Computed values

formula & symmetry & system & method & remark & result & expt. \\
\hline
zinc-blende AlSb & - & - & DFT-PBE & - & calculated direct band gap 1.278 eV & smallest direct gap = 2.22 eV (300 K, optical) \\
SnSi$_{3}$CGe$_{3}$ & Cm & under uniaxial strain of +2.4% in the [001] direction, other dimensions fixed & DFT-PBE & - & average distance from each atom to its closest neighbor 2.221 angstrom; shortest C–neighbor distance in the first coordination shell 1.918 angstrom; d$_{max}$ from C to its first coordination shell 1.936 angstrom & - \\
Zr$_{2}$CO & Fd-3m & - & SevenNet-0 (machine-learned potential) & - & cell volume per atom 12.7 Å3/atom & - \\
SnSi$_{5}$C$_{6}$ & P3m1 & - & HSE06@PBE & - & calculated direct band gap 3.369 eV & - \\
TiSiO4 & P2 & - & DFT-PBEsol & doubtful & directionally averaged hole effective mass (harmonic mean) 2.161 m₀ & - \\
Li2MnF4 & Cmmm & +1% biaxial strain in the (001) plane & DFT-PBEsol & - & largest local magnetic moment (spin contribution) 4.547 μ_B; E$_{strain}$ 0.288 meV atom⁻¹; mean biaxial stress (tension positive) 0.917 GPa & - \\
K$_{2}$AgLuCl$_{6}$ & Fm-3m & - & DFT-PBE & - & a-axis lattice constant 10.61 angstrom; density 3.187 g cm⁻³; average distance from each atom to its closest neighbor 2.831 angstrom; shortest K–neighbor distance in the first coordination shell 3.753 angstrom; d$_{max}$ from K to its first coordination shell 3.753 angstrom & - \\
Sb2Te3 & - & sheet, +3% biaxial strain in its plane & DFT (LDA) & - & electron affinity χ 4.95 eV & - \\
B2 TiFe & - & (001)-plane biaxial strain: +2.4% & DFT (LDA) & - & calculated electronic band gap 0.00 eV & unstrained TiFe (CsCl type, Pm-3m): band gap = 0 eV (a metal, no gap) \\
Cd4S2SeTe & R3m & +2% biaxial strain in the (0001) plane & PET-OMat-S (machine-learned potential) & - & E$_{strain}$ 5.513 meV atom⁻¹; mean biaxial stress (tension positive) 1.484 GPa & - \\
VTaGe2Si2 & C2 & - & SevenNet-0 (machine-learned potential) & - & lowest zone-center optical phonon frequency (negative if imaginary) 87.05 cm^-1 & - \\
ordered YPt$_{4}$Ga$_{0.5}$Al$_{0.5}$ & Cmmm & - & DFT-PBEsol & - & formation energy per atom -0.92 eV per atom & - \\
Cu$_{2}$SbBr & P3m1 & at 0.5 GPa & PBE+D3(BJ) & - & a-axis lattice constant 3.988 angstrom; c 20.03 angstrom; density 5.936 g cm⁻³; average distance from each atom to its closest neighbor 2.454 angstrom; shortest Cu–neighbor distance in the first coordination shell 2.376 angstrom; d$_{max}$ from Cu to its first coordination shell 2.989 angstrom & - \\
4H-Cu & P6$_{3}$/mmc & - & EAM (force field) & - & lowest zone-center optical phonon frequency (negative if imaginary) 75.73 cm^-1 & - \\
LiCo$_{6}$P$_{4}$ & P-6m2 & - & DFT-r2SCAN & - & cell volume per atom 10.9 Å3/atom & - \\
HfSi$_{4}$C$_{5}$ & Cm & - & PET-MAD-S 1.6 (machine-learned potential) & - & polycrystalline shear modulus in the Voigt-Reuss-Hill approximation 118.1 GPa; Young's modulus (Voigt–Reuss–Hill average) 296.2 GPa; Poisson's ratio ν$_{H}$ in the Hill approximation 0.254; longitudinal sound velocity v$_{l}$ (polycrystalline) 8.341 km s⁻¹; polycrystalline transverse sound velocity 4.789 km s⁻¹; θ$_{D}$ from elastic constants 705.4 K & - \\
ordered Zr$_{0.5}$Ti$_{0.5}$O$_{2}$ & Cm & uniaxial [010] strain of -1.6% & DFT-PBEsol & - & a-axis lattice constant 12.88 angstrom; unit cell dimension b 3.803 angstrom; c 6.806 angstrom; density 4.242 g cm⁻³; average distance from each atom to its closest neighbor 1.907 angstrom; shortest O–neighbor distance in the first coordination shell 1.739 angstrom & unstrained Zr0.5Ti0.5O2 (orthorhombic, Pbcn): density = 5.15 g/cm³ (theoretical density from unit cell) \\
Hf$_{3}$B$_{2}$ & P6$_{3}$/mmc & - & DFT-PBE & - & average DOS within approximately ±0.2 eV of the Fermi level 0.649 states/eV per atom & - \\
NiSi$_{2}$ & Fm-3m & uniaxial [001] strain of -2.4% & GFN1-xTB (tight binding) & - & lowest zone-center optical phonon frequency (negative if imaginary) 164.6 cm^-1 & - \\
ordered CuIn$_{0.5}$Al$_{0.5}$O$_{2}$ & P-3m1 & under uniaxial strain of -1.5% in the [0001] direction, other dimensions fixed & DFT-HSE06 & - & calculated electronic band gap 2.08 eV & - \\
AuPd$_{2}$Sn & Ama2 & - & SevenNet-l3i5 (machine-learned potential) & - & formation energy per atom -0.36 eV per atom & - \\
P$_{2}$Se$_{5}$ & Fdd2 & - & DFT-PBEsol & - & calculated direct band gap 0.514 eV & - \\
hcp K & P63/mmc & - & AM05 & - & calculated electronic band gap 0.00 eV & K (phase not stated): band gap = 0 eV (a metal, no gap) \\
Na$_{2}$Zn$_{2}$CSe & P4mm & uniaxial [001] strain of -1.2% & DFT-PBEsol & doubtful & c 6.964 angstrom; shortest Na–neighbor distance in the first coordination shell 2.821 angstrom; d$_{max}$ from Na to its first coordination shell 3.025 angstrom & - \\